r²SCAN+rVV10 predicts that the (0001) facet of stannic oxide (SnO2) (#154) (12.5 Å film) has a surface energy per unit area of 0.70 J/m^2.
r²SCAN+rVV10 gives the (100) facet of YCo2Ge2 (#139) (5.9 Å film) (remark: doubtful: it includes the strain energy of another functional's geometry) a surface energy per unit area of 2.24 J/m^2.
DFT-PBEsol gives the (11-20) surface of wurtzite CdTe (P63mc) (11.7 Å film) (remark: doubtful: it includes the strain energy of another functional's geometry) a surface energy per unit area of 0.23 J/m^2.
DFT-r2SCAN gives the (100) facet of Hf2TiN3 (#12) (19.9 Å film) (remark: doubtful: it includes the strain energy of another functional's geometry) a surface energy per unit area of 1.79 J/m^2.
r²SCAN+SOC gives the (111) facet of α′-Ag3In (7.3 Å film) (remark: doubtful: it includes the strain energy of another functional's geometry) a surface energy per unit area of 0.76 J/m^2.
DFT (LDA) gives the (010) facet of ordered Hf0.5Zr0.5O2 (#7) (5.0 Å film) a surface energy per unit area of 2.06 J/m^2.
DFT-PBE predicts that the (001) facet of monoclinic nickel diphosphide (#15) (14.5 Å film) (remark: doubtful: it includes the strain energy of another functional's geometry) has a surface energy per unit area of 1.60 J/m^2.
DFT-PBE gives the (110) facet of L10 NiFe (#123) (5.3 Å film) a surface energy per unit area of 2.34 J/m^2.